Computed values

hybrid DFT (HSE06) predicts that a nitrogen self-interstitial (Nᵢ) in w-aluminum nitride (charge -2, spin 1/2, about Cs symmetry, nucleus: N with 4 Al at 1.82 to 1.97 Å, 2.46 Å from the atom with the most spin) (remark: this charge is never the stable one) has a nitrogen-14 hyperfine interaction tensor eigenvalue closest to zero of 13.7 MHz, a principal component of A(¹⁴N) with the second-largest magnitude of 13.8 MHz, a largest-magnitude principal component of the nitrogen-14 hyperfine interaction of 22.6 MHz and a core-polarization correction to the ¹⁴N Fermi-contact hyperfine coupling of -2.65 MHz. PBE0-D3(BJ)//ωB97X-D3(BJ) predicts that gaseous WCl5(OEt) (name: pentachloro(ethoxo)tungsten) (remark: not checked against measurements; the ion is at best metastable) has an IE_ad of 9.53 eV. HSE06 on r2SCAN geometries predicts that an O atom (bonded to 1 Ga and 3 Zn at 1.88 to 2.06 Å) in amorphous In-Ga-Zn-O (In:Ga:Zn = 2:1:3) (defect-free, quenched sample 1) (remark: such values missed their lab check; a learned potential made the glass) has a C_Q(¹⁷O) of -1.62 MHz. transition-state theory on r2SCAN+rVV10 predicts that the reaction HfCp(NMe2)3 → Hf(C5H5)(NMe2)2* + NMe2* (HfCp(NMe2)3 = (cyclopentadienyl)tris(dimethylamido)hafnium) at a full inhibitor layer of hexafluoroacetylacetone (enol) (bound by Hhfac → C5HO2F6* + ½ H2; 2.5 per nm²) on bare Ru(0001) (1.57 nm² cell, gas at 10 Pa) (remark: not checked against measurements; from a constrained structure, not a true saddle; the final products' energy is unknown; the inhibitors move aside, over an unknown barrier; with estimated vibrations) has a log10 of the net turnover frequency in s⁻¹ at 150 °C, neglecting competing reactions of -28.2, a log10 of the net turnover frequency in s⁻¹ at 250 °C, neglecting competing reactions of -24.2 and a log10 of the net turnover frequency in s⁻¹ at 350 °C, neglecting competing reactions of -21.4. RPBE//r2SCAN+rVV10 gives the etch step F(g) → F (on its neighbour Si), with the surface's Si-Si parted (the first reaction of F• near the Ge-Si back bond of (*Si)2GeF2; once the site has reacted with 1 F2; Ge in place of the reacting Si atom) on Si(100)-(2×1), with one F on each dimer atom (1.18 nm² cell) (remark: not checked against measurements) a ΔE from the separated reactants to the product of -2.87 eV. DFT (r2SCAN) predicts that an In atom (neighbours O at 2.10, 2.12, 2.15, 2.17, 2.25 and 2.32 Å; nearest metal Ga at 2.91 Å; 5.04 Å from the defect) at an O vacancy (charge +1; the missing O was bonded to 1 In, 1 Ga and 1 Zn; nearest metals Zn at 1.7 Å, Ga at 1.9 Å, In at 2.6 Å, Ga at 3.0 Å and Ga at 3.0 Å) in amorphous In-Ga-Zn-O (In:Ga:Zn = 1:3:2) (remark: a learned potential made the glass; this form is never the stable one in HSE06) has an integrated s spin density within the atom's PAW sphere of 0.002 electrons, a p spin population ρp inside the atom's PAW sphere of 0.002 electrons and a d-orbital spin population in the atom's PAW sphere of 0.001 electrons. DFT (r2SCAN) predicts that a Si dangling bond (backed by two Si and one O) near the interface of SiO2 on Si(001) under 1.5% biaxial compression (0.8 Å into the Si from interface 2) (remark: one site in one model; one charge is only metastable; the same calculation in HSE06 failed its lab check) has a (0/-1) charge transition level above the Si VBM of 0.96 eV. r2SCAN+rVV10 gives the Na adatom defect in free-standing monolayer WSe₂ (2H phase) a stable charge state at midgap Fermi level of 1 e. transition-state theory on rev-vdW-DF2//r2SCAN+rVV10 gives butanethiol adsorbed on amorphous MoO₃ with 4.1 OH/nm² (model of the native oxide on Mo) (1.46 nm² cell) (remark: not checked against measurements; one patch of a glass that a learned potential made) an activation energy for molecular desorption from the Arrhenius equation at 250 °C of 0.70 eV, a log10(k_des/s⁻¹) for molecular desorption at 150 °C of 9.3, a log10(k_des/s⁻¹) for molecular desorption at 250 °C of 10.9, a log10(k_des/s⁻¹) for molecular desorption at 350 °C of 12.0 and a log10(k_des/s⁻¹) for molecular desorption at 450 °C of 12.8. DD-PBE0 gives an O vacancy in amorphous Ga-Zn oxide (Ga:Zn = 1:1) (162-atom sample no. 6) (remark: a learned potential made the glass; not checked against measurements) a long-range diffusion barrier relative to the most stable site, q = +2 of 1.64 eV. transition-state theory on rev-vdW-DF2//r2SCAN+rVV10 predicts that the reaction benzotriazole → C6H4N3* + H* (by N-H scission, opening one of the surface's Si-O bonds) on amorphous SiO2 with 4.1 OH per nm² (1.45 nm² cell, gas at 10 Pa) (remark: this method missed its lab check on sticking probabilities; one patch of a glass that a learned potential made; the product can fall back, so it assumes a further step that takes 1 s; the slab has a lower form; with estimated vibrations) has a log10 of the net turnover frequency in s⁻¹ at 150 °C, neglecting competing reactions of -11.3, a log10 of the net turnover frequency in s⁻¹ at 250 °C, neglecting competing reactions of -11.2, a log10 of the net turnover frequency in s⁻¹ at 350 °C, neglecting competing reactions of -11.8 and a log10 of the net turnover frequency in s⁻¹ at 450 °C, neglecting competing reactions of -12.3. scalar-relativistic r2SCAN predicts that an isolated system of one neutral strontium atom and one neutral gold atom (lowest electronic state found, spin-unrestricted) has a difference between the numbers of majority- and minority-spin electrons at 1.4 Å of 1, a difference between the numbers of majority- and minority-spin electrons at 1.5 Å of 1, a difference between the numbers of majority- and minority-spin electrons at 1.6 Å of 1, a difference between the numbers of majority- and minority-spin electrons at 1.8 Å of 1, a difference between the numbers of majority- and minority-spin electrons at 2 Å of 1 and a difference between the numbers of majority- and minority-spin electrons at 2.2 Å of 1. rev-vdW-DF2 predicts that the Fe adatom defect in free-standing monolayer MoS₂ (2H phase) has a stable charge state at midgap Fermi level of 0.00 e. transition-state theory on rev-vdW-DF2//r2SCAN+rVV10 predicts that Mo(CO)6 adsorbed on clean Mo(110) surface (1.12 nm² cell) (remark: this method missed its lab check on desorption; the adsorbed molecule has a nearly broken bond) has an activation energy for molecular desorption from the Arrhenius equation at 250 °C of 4.81 eV, a log10(k_des/s⁻¹) for molecular desorption at 150 °C of -37.4, a log10(k_des/s⁻¹) for molecular desorption at 250 °C of -26.4, a log10(k_des/s⁻¹) for molecular desorption at 350 °C of -19.0 and a log10(k_des/s⁻¹) for molecular desorption at 450 °C of -13.6. harmonic transition-state theory on r2SCAN+rVV10//rev-vdW-DF2 gives bond scission in N(CH₃)₂* yielding CH₃NCH₂* + H* on Si-terminated HfSi(210) (axes chosen so that b < c < a) (remark: the same calculation in rev-vdW-DF2 missed its lab check on barriers) a log10 of the rate constant of the forward reaction in s⁻¹ at 200 °C of 3.5, a log10 of the rate constant of the forward reaction in s⁻¹ at 300 °C of 5.0, a log10 of the rate constant of the forward reaction in s⁻¹ at 400 °C of 6.0 and a lg(k_rev/s⁻¹) at 300 °C, site-normalised, unit coverages of 7.1. LAK on r2SCAN geometries predicts that an O atom (bonded to 1 In and 2 Zn; 2.84 Å from the defect) at an O vacancy (charge 0; the missing O was bonded to 4 In; nearest metals In at 1.5 Å, In at 2.1 Å, In at 2.2 Å, In at 2.6 Å and Zn at 3.7 Å) in amorphous In-Ga-Zn oxide (In:Ga:Zn = 5:1:6) (remark: such values missed their lab check; a learned potential made the glass) has a C_Q(¹⁷O) of -5.38 MHz.